Calculated properties

Calculations on the complex formed by a Cl substitutional on C and a vanadium substitutional on Si in 4H-SiC [#186] (4H polytype, charge 0, spin 1, on the quasi-cubic site of C and the quasi-cubic site of Si, about Cs symmetry, nucleus: V with 4 C at 1.98 to 2.46 Å and 1 Cl at 2.35 Å, part of the defect and with the most spin) with HSE06 hybrid DFT (remark: transition-metal guests' couplings missed their lab check; the orbital term is left out, and may be large) yield a principal ⁵¹V hyperfine value (smallest in size) of -20.1 MHz, a principal ⁵¹V hyperfine value (middle in size) of -145 MHz, a principal ⁵¹V hyperfine value (largest in size) of -147 MHz and a core-polarization part of the isotropic ⁵¹V hyperfine coupling of -223 MHz. Calculations on a vanadium substitutional on Si in orthorhombic Si2N2O [#36] (charge -1, spin 1, about C1 symmetry, nucleus: V with 1 O at 1.81 Å and 3 N at 1.92 to 1.95 Å, part of the defect and with the most spin) with HSE06 hybrid DFT (remark: transition-metal guests' couplings missed their lab check; the orbital term is left out, and may be large) yield a principal ⁵¹V hyperfine value (smallest in size) of -54.2 MHz, a principal ⁵¹V hyperfine value (middle in size) of -85.3 MHz, a principal ⁵¹V hyperfine value (largest in size) of -155 MHz and a core-polarization part of the isotropic ⁵¹V hyperfine coupling of -228 MHz.